Computed values

crystal; space group; system; method; remark; result
amorphous oxide with a metal composition of In:Ga:Zn = 10:1:1; -; "O atom (bonded to 3 In and 1 Zn; 2.86 Å from the defect) at an O vacancy with one H 3.6 Å away (charge -1; as H on metal; the missing O was bonded to 3 In and 1 Zn; the metals nearest to the vacant site are In at 1.7 Å, In at 2.0 Å, In at 2.3 Å, In at 3.5 Å and In at 3.9 Å)"; DFT (r2SCAN); "such values missed their lab check; a learned potential made the glass; it may ionize in a larger cell; metals trap two of the electrons, and in HSE06 such forms are almost never as stable as charge +1"; "¹⁷O quadrupolar coupling constant C_Q 2.14 MHz; EFG asymmetry parameter η 0.89"
V_In near the Al2O3/In-terminated InP(001) interface; -; interface 1 (Al2O3 on the upper cation-terminated (001) face of InP), 3.5 Å into InP, bonded to 4 P; hybrid DFT (HSE06); "one site in one model; the defect moves or rebonds away from this site; this method missed its lab check"; P-31 Fermi contact hyperfine constant A_iso of the most spin-polarized atom, charge state 0 268.3 MHz
amorphous oxide with a metal composition of In:Ga:Zn = 3:2:1; -; "O atom (bonded to 3 In; 3.18 Å from the defect) at an O vacancy holding one H (charge -1; as H on metal; the missing O was bonded to 2 In and 2 Ga; nearest metals Ga at 1.6 Å, Ga at 1.7 Å, In at 2.5 Å, In at 2.9 Å and In at 3.5 Å)"; DFT (r2SCAN); "such values missed their lab check; a learned potential made the glass; metals trap two of the electrons, and in HSE06 such forms are almost never as stable as charge +1; includes a lasting rearrangement of the glass"; "¹⁷O quadrupolar coupling constant C_Q 5.13 MHz; EFG asymmetry parameter η 0.39"
fluorinated MgO(111) (13.1 bridging F nm⁻²) with 1.1 HF nm⁻² adsorbed; -; 0.92 nm² supercell; r²SCAN+rVV10; -; number of broken back bonds per cell 0
layered Ruddlesden-Popper perovskite Sr4Hf3O10; -; -2% biaxially strained (001) film, P21/c structure, axes as in the high-symmetry RP parent cell, a ≤ b; PBEsol on r²SCAN+rVV10 geometries; "this method missed its lab check; the Ruddlesden-Popper cell can't hold tilts that may lower it"; "electronic contribution to the permittivity along a 4.28; ε∞ along b 4.28; high-frequency dielectric constant along c 4.35"
SiC; F-43m; Ti_Si at the Si core of the Lomer edge dislocation, Burgers vector 1/2⟨110⟩, line along ⟨110⟩, glide plane (001), core structure: 5/7 ring, one defect per 12.3 Å of line; DFT (r2SCAN); "this method missed its lab check in Si; the crystal between the cell's cores is strongly sheared"; defect–dislocation binding energy for q = 0, positive for attraction 1.27 eV
HCOOH adsorbed on hydroxylated wurtzite ZnO(0001), with 5.6 bridging OH per nm²; -; coverage 0.92 per nm², intact; RPBE-D3//r²SCAN+rVV10; "not checked against measurements; the slab has an unscreened polarization field; at best metastable, as a reacted form is lower in r2SCAN+rVV10; a bond of the surface opens"; ΔE_ads (negative means binding) -1.14 eV
reaction Cu(hfac)(cod)* → Cu(cod)* + hfac* on Al-terminated θ-CuAl2(001) precovered with 21.9 Cu per nm²; -; 1.83 nm² cell, cod: 1,5-cyclooctadiene, hfac: hexafluoroacetylacetonate; optB88-vdW//rev-vdW-DF2; "the same calculation in rev-vdW-DF2 missed its lab check on clean surfaces' barriers; the surface itself rearranges; the layer rearranges into a lower form than its reference; an adsorbed state may be short-lived; it may split as it lands; the saddle has no imaginary mode on a rigid slab; counts from the reactant's rearranged layer; the layer is metastable; an earlier saddle may be higher"; activation energy (Ea) relative to the adsorbed reactant state 0.17 eV
reactant complex of the gas-phase ligand exchange Ru(CH3)Cp(CO)2 + AlCl3 → RuCpCl(CO)2 + Al(CH3)Cl2; -; multiplicity = 1; ωB97X-D3(BJ); -; "entropy change from the isolated reactants at 298 K and 1 bar -167.1 J/(mol K); r(O–Al) for the extra bond linking the two reactants 1.97 angstrom; Mayer bond index of the additional O–Al bond joining the two reactants 0.48; q_Hirshfeld (first reactant fragment) 0.28 e"
amorphous oxide with a metal composition of In:Ga:Zn = 1:4:1; -; "O atom (bonded to 1 In and 2 Ga; 3.44 Å from the defect) at an O vacancy (charge +2; the missing O was bonded to 2 Ga and 1 Zn; nearest metals Ga at 2.0 Å, Ga at 2.3 Å, Ga at 2.6 Å, Zn at 2.7 Å and In at 3.4 Å)"; LAK on r²SCAN geometries; "such values missed their lab check; a learned potential made the glass; includes a lasting rearrangement of the glass"; ¹⁷O quadrupolar coupling constant C_Q 4.60 MHz
bixbyite In2O3; Ia-3; Mg_In–N_O, charge +1, spin 1/2, on the In site with 6 O at a mean 2.19 Å, about C1 symmetry, nucleus: In with 5 O at 2.12 to 2.24 Å and 1 N at 2.29 Å, 2.29 Å from the atom with the most spin; PBEsol on HSE06 geometries; the sign means little, as η is near 1; ¹¹⁵In nuclear quadrupole coupling constant 104 MHz
YF3 (010) surface; -; ligand transfer F* + TiCl4 → Cl* + TiFCl3, which hands Cl to a top Y atom (originally bonded to 8 F), 1.66 nm² supercell; ωB97M-V//r²SCAN+rVV10; "r2SCAN+rVV10 missed its lab check on barriers; a higher saddle may lie on the way; a lower path may exist; a more strongly bound state lies off this path; the saddle may be that of another motion"; highest overall barrier between any state and a later state, with the desorption step counted 1.08 eV
clean α-Al2O3(0001) surface; -; "band of the C-H stretch of CH3 bonded to Si (the higher in wavenumber of 2 such; one mode per cell) at the reacting site after the step SiMe3Cl → SiMe3* + Cl*, 1.4 nm² surface cell"; DFT (PBEsol); "not checked against measurements; other bonds also changed, which the equation doesn't show; the product may have lower forms"; IIR per cell (E ⊥ surface) 0.4 km/mol
Ag on free-standing pristine 1L 1H-WSe2 under +4% biaxial strain (tensile); -; -; rev-vdW-DF2 on r²SCAN+rVV10 geometries; the same calculation in r2SCAN+rVV10 missed its lab check; "binding strength at the deepest site, measured from the isolated atom (positive if bound) 0.61 eV; ETS (through-sheet penetration, free atom = 0) 1.93 eV"
Ir(111) (clean surface); -; "C atom (bonded to H, O and 2 C; one of 4 alike) of intact adsorbed Ti(OiPr)4, adsorption density 0.63 nm⁻²"; r²SCAN ΔSCF on r²SCAN+rVV10 geometries; not checked against measurements; "core-level C 1s binding-energy shift (relative to C bonded to H, O and 2 C in gaseous Ti(OiPr)4, after adding the adsorbate-free surface's work function) -0.35 eV; initial-state part of the C 1s shift (relative to C bonded to H, O and 2 C in gaseous Ti(OiPr)4, after adding the adsorbate-free surface's work function) 2.02 eV; final-state (screening) part of the C 1s shift (relative to C bonded to H, O and 2 C in gaseous Ti(OiPr)4, after adding the adsorbate-free surface's work function) -2.37 eV"
the reaction HCOOH* → HCOO* + H* on Ru(10-15) precovered with 8.9 O per nm²; -; 1.35 nm² cell; RPBE//rev-vdW-DF2; "not checked against measurements; the search may have missed a lower arrangement of the layer"; surface reaction energy ΔE, each adsorbate in its own cell 0.05 eV
amorphous Ga-Zn oxide (Ga:Zn = 1:5); -; "O atom (neighbours Ga at 1.81 Å (which has 4 O), Zn at 1.87 Å (4 O), Zn at 1.91 Å (4 O); 3.98 Å from the defect) at an O vacancy holding one H (charge +1; as H on metal; the missing O was bonded to 4 Zn; nearest metals Zn at 1.6 Å, Zn at 2.0 Å, Zn at 2.1 Å, Zn at 2.9 Å and Zn at 3.5 Å)"; HSE06 on r²SCAN geometries; "such values missed their lab check; a learned potential made the glass"; "¹⁷O quadrupolar coupling constant C_Q 4.08 MHz; EFG asymmetry parameter η 0.25"
the reaction BOC(CH3)(CHC(CH3)(O))* → acac* + B* on Rh(100); -; acac: acetylacetonate; optB88-vdW//rev-vdW-DF2; not checked against measurements; surface reaction energy ΔE, each adsorbate in its own cell 0.25 eV
bulk AlSb (F-43m) in which Mg substitutes for 6.25% of the Al (N_Mg = 1.1×10²¹ cm⁻³); -; periodic impurity array (q = 0), undoped r2SCAN+rVV10 latt. params., w/o SOC; DFT (r2SCAN); not checked against measurements; distance of EF below the VB edge (undoped host, equal number of holes, jellium countercharge) 0.271 eV
amorphous gallium zinc oxide with an atomic Ga:Zn ratio of 1:1; -; "O atom (neighbours Zn at 1.94 Å (which has 4 O), Ga at 1.98 Å (6 O), Zn at 2.07 Å (5 O), Ga at 2.11 Å (5 O); 2.52 Å from the defect) at interstitial H (charge -1; as H on metal; nearest metals Ga at 1.6 Å, Zn at 2.1 Å, Ga at 2.9 Å, Zn at 3.0 Å and Zn at 3.3 Å)"; HSE06 on r²SCAN geometries; "such values missed their lab check; a learned potential made the glass; usually not the lowest form at this charge"; "¹⁷O quadrupolar coupling constant C_Q 2.60 MHz; EFG asymmetry parameter η 0.28"
IrAl; Pm-3m; V_Ir migration, diffusion of the material's own atoms; DFT (r2SCAN); -; "defect relaxation volume in the ground state -5.7 Å³; defect relaxation volume in the saddle-point configuration 2.4 Å³"
InAlP2 (P-4m2) with Zn on 12.5% of the Al sites (1.4×10²¹ cm⁻³); -; ordered alloy, periodic array of neutral dopants, at the undoped r2SCAN lattice, no spin-orbit coupling; TASK on r²SCAN geometries; not checked against measurements; distance of EF below the VB edge (undoped host, equal number of holes, jellium countercharge) 0.303 eV
α-quartz SiO2(10-10) with 7.6 vicinal silanols per nm²; -; "band of the bend of OH bonded to Hf and Si (the lower in wavenumber of 2 such; one mode per cell) at the reacting site after the step O-H* + HfCl4 → O-HfCl3* + HCl, 1.3 nm² surface cell"; DFT (PBEsol); "not checked against measurements; the product may have lower forms; rough, from few k-points"; per-cell infrared absorption intensity summed over x and y in the surface plane 7.2 km/mol
rhombohedral LaAlO3; -; Sr_La–H_i, charge 0, atom: Al with 6 O at 1.81 to 2.06 Å, 2.0 Å from the defect; PBEsol ΔSCF on r²SCAN geometries; such values missed their lab check, which had only other elements; Al 2p XPS chemical shift relative to the defect-free host 0.22 eV